- β-Si3N4(0001) surface with 6.0 NH2 groups and 6.0 NH groups per nm², etch step (*N)2(*NH)Si(OCH3) + H2O(g) → (*N)2Si(OCH3)(OH)···*NH2 (H2O adding across the Si-N back bond (to *NH)), lateral cell size: 1.50 nm²: r2SCAN+rVV10 (remark: charges from the smooth valence density) total Bader charge Q of the gas-derived atoms in the TS structure -0.19 e, total QTAIM charge of the gas-derived atoms with the reaction products adsorbed -0.33 e
- fluorinated bixbyite In2O3(111), with 3.4 bridging F per nm², etch step HF(g) → F (on 1 In) + H (on 1 O) (HF splitting its H-F bond, starting over In and O), 1.78 nm² cell: r2SCAN+rVV10 (remark: charges from the smooth valence density) total QTAIM charge of the gas-derived atoms with the reaction products adsorbed -0.06 e
- fluorinated wurtzite ZnO(0001), with 5.6 bridging F per nm², etch step *ZnF + HF(g) → *ZnF-F + H (on 1 O) (HF splitting its H-F bond), site with one O initially coordinated to four Zn (1.93, 1.93, 1.93, 1.98 Å), 1.08 nm² surface cell: r2SCAN+rVV10 (remark: the polar slab has an unscreened field; charges from the smooth valence density) total Bader charge Q of the gas-derived atoms in the TS structure -0.11 e, total QTAIM charge of the gas-derived atoms with the reaction products adsorbed -0.17 e
- α-cristobalite SiO2(101) with 4.9 single silanols per nm², etch step (*O)3SiH + HF(g) → (*O)2SiHF + *OH (HF breaking the Si-O back bond), 1.63 nm² cell: r2SCAN+rVV10 (remark: charges from the smooth valence density) total Bader charge Q of the gas-derived atoms in the TS structure -0.11 e, total QTAIM charge of the gas-derived atoms with the reaction products adsorbed -0.16 e
- clean AlAs(110), reaction SiH4(g) → SiH3* + H* (dissociative adsorption; SiH3 goes to the As atom and H to the Al atom) at two bonded surface atoms (bare Al and bare As), 1.36 nm² cell: r2SCAN+rVV10 (remark: charges from the smooth valence density) total Bader charge of the atoms that came from the gas (with the products adsorbed) -0.28 e
- bare AlN(10-10) slab, etch step SOCl2(g) → Cl (on 1 Al) + SOCl (on 1 Al and 1 N) (SOCl2 breaking its S-Cl bond), lateral cell size: 0.93 nm²: r2SCAN+rVV10 (remark: charges from the smooth valence density) total QTAIM charge of the gas-derived atoms with the reaction products adsorbed -0.61 e
- hydroxylated β-Ga2O3(010), with 5.8 terminal OH and 5.8 bridging OH per nm², etch step HCl(g) → Cl (on 1 Ga) + H (on 1 OH) (HCl splitting its H-Cl bond, starting over Ga and O), lateral cell size: 1.37 nm²: r2SCAN+rVV10 (remark: charges from the smooth valence density) total QTAIM charge of the gas-derived atoms with the reaction products adsorbed 0.02 e
- pristine GaN(11-20), reaction GeH4(g) → GeH3* + H* (dissociative adsorption; GeH3 goes to the Ga atom and H to the N atom) at two bonded surface atoms (bare Ga and bare N), computational cell spanning 1.14 nm^2: r2SCAN+rVV10 (remark: charges from the smooth valence density) total Bader charge of the atoms that came from the gas (with the products adsorbed) 0.24 e
- fluorinated α-Al2O3(0001), with 5.1 terminal F and 5.1 bridging F per nm², etch step *AlF2 + HF(g) → *AlF2-F + H (on 1 O) (HF splitting its H-F bond), lateral cell size: 1.37 nm²: r2SCAN+rVV10 (remark: charges from the smooth valence density) total Bader charge Q of the gas-derived atoms in the TS structure -0.02 e
- bare monoclinic HfO2(-111), reaction AlMe3 → AlMe2* + Me* (dissociative adsorption), computational cell spanning 1.31 nm^2: r2SCAN+rVV10 (remark: charges from the smooth valence density) total Bader charge of the atoms that came from the gas (at the transition state) 0.26 e, total Bader charge of the atoms that came from the gas (with the products adsorbed) 0.33 e
- pristine InP(110), reaction SiH4(g) → SiH3* + H* (dissociative adsorption; SiH3 goes to the P atom and H to the In atom) at two top atoms that surface each other across a trough (bare In and bare P), computational cell spanning 1.47 nm^2: r2SCAN+rVV10 (remark: charges from the smooth valence density) total Bader charge of the atoms that came from the gas (at the transition state) 0.11 e, total Bader charge of the atoms that came from the gas (with the products adsorbed) 0.22 e
- OH-terminated 4H-SiC(0001) (one OH per surface Si atom), etch step (*C)3Si(OH) + HBr(g) → (*C)2SiBr(OH) + *CH (HBr breaking the Si-C back bond), lateral cell size: 0.98 nm²: r2SCAN+rVV10 (remark: on the hexagonally stacked one of this polytype's two terraces; charges from the smooth valence density) total QTAIM charge of the gas-derived atoms with the reaction products adsorbed -0.77 e
- bare In0.5Ga0.5As(110), etch step HCl(g) → Cl (on 1 Ga) + H (on 1 As) (HCl splitting its H-Cl bond, starting over Ga and As), 1.46 nm² cell: r2SCAN+rVV10 (remark: the alloy is an ordered stand-in; charges from the smooth valence density) total QTAIM charge of the gas-derived atoms with the reaction products adsorbed -0.80 e